Simulation summary

Task: estimate the HSE06 result for a beryllium substitutional on tungsten in 2H-tungsten diselenide (P6_3/mmc).
Answer: highest stable charge q 0.00 e

Q: What does LAK on r2SCAN geometries give for an O atom (bonded to 2 In and 1 Ga at 1.81 to 2.17 Å) in amorphous In-Ga-Zn-O (In:Ga:Zn = 2:1:1) (quenched structure 3, no defects) (remark: such values missed their lab check; a learned potential made the glass)?
A: The ¹⁷O NMR quadrupolar coupling parameter C_Q is 4.49 MHz.

Q: What does HSE06 give for bromine interstitial migration in cubic diamond (carbon) (path: the lowest for long-range travel, charge -1) (remark: depends on the cell's size; the same calculation in r2SCAN missed its lab check)?
A: The migration volume ΔVm = ∂Em/∂P is -1.7 Å³, the rate of change of the diffusion barrier with equibiaxial tensile strain in the (001) plane, lowest value over orientations is -74 meV/%, the maximum ∂Em/∂ε_biax over orientations, (001) plane, tensile strain positive is 407 meV/%, the minimum strain derivative of the migration barrier over orientations, uniaxial stress along [110] (tensile strain positive) is -77 meV/% and the maximum strain derivative of the migration barrier over orientations, uniaxial stress along [110] (tensile strain positive) is 433 meV/%.

Task: estimate the rev-vdW-DF2 with spin-orbit coupling result for a 5-layer stack of WS2 in AbA CaC BcB CaC AbA stacking (anion positions in capital letters, lowest atomic plane first) (remark: not checked against measurements).
Answer: computed bandgap energy 0.95 eV

Q: What does optB88-vdW//rev-vdW-DF2 give for an adlayer of atomic Cl on Si-terminated IrSi(011) (axes b < a < c) (1.57 nm² cell) (remark: not checked against measurements; the surface itself rearranges)?
A: The mean reaction energy per adsorbate for forming the adlayer from Cl2(g), at 11.4 nm⁻² is -1.49 eV.

Task: estimate the CCSD(T)//ωB97X-D3(BJ) result for the gas-phase dissociative ionization e⁻ + TiHCl3 → TiCl3 + H⁺ + 2 e⁻ (remark: not checked against measurements; some of this molecule's thresholds have a large triples correction).
Answer: 0 K thermochemical threshold energy 15.86 eV

Task: estimate the DD-r2SCAN result for Sn on Si's site next to a vacancy of O in α-quartz SiO2 (P3221) (net spin 1 μB at charge -1 and 0 μB at charge -2) (remark: the same atoms are lower as another defect).
Answer: (-/2-) thermodynamic transition level above the valence band edge 9.08 eV and (-/2-) thermodynamic transition level below the conduction band edge 1.50 eV

Q: What does r2SCAN-D4//ωB97X-D3(BJ) give for the gas-phase dissociative electron attachment e⁻ + C2H5I → CH3CHI⁻ + H (parent molecule: iodoethane) (remark: not checked against measurements)?
A: The 0 K thermochemical threshold energy is 3.20 eV.

Q: What does PBEsol ΔSCF on r2SCAN+rVV10 geometries give for an S atom (bonded to 2 H, and to Ru of the surface) of intact adsorbed H2S on Ru(0001) with one hcp-bound O atom per four top-layer Ru atoms (2×2 periodicity) (coverage 0.99 × 10¹⁴ cm⁻²)?
A: The S 2p3/2 XPS peak position on a Fermi-referenced binding-energy scale calibrated with one measured line is 163.69 eV.

Q: What does ωB97M-V//ωB97X-D3(BJ) give for the gas-phase dissociation InBr3(SMe2)⁻ → InBr3⁻ + Me2S (remark: not checked against measurements)?
A: The D(0 K) is 0.30 eV.

Q: What does ωB97X-D3(BJ) give for gaseous AlCl(OSiMe3)⁻ (singlet, anion of: chloro(trimethylsiloxo)aluminium)?
A: The internuclear separation R(Al–Cl) is 2.337 Å, the internuclear separation R(Al–O) is 1.768 Å and the angle between the Al–Cl and Al–O bonds is 98 deg.

Task: estimate the LDA result for wurtzite AlN with 33.3% Sc on the cation sublattice ((0001) growth plane, -3% biaxial strain, disorder represented by a single quasi-random Al32Sc16N48 supercell) (remark: not checked against measurements).
Answer: static dielectric constant perpendicular to c at fixed strain 9.59 and static dielectric constant along c at fixed strain 11.69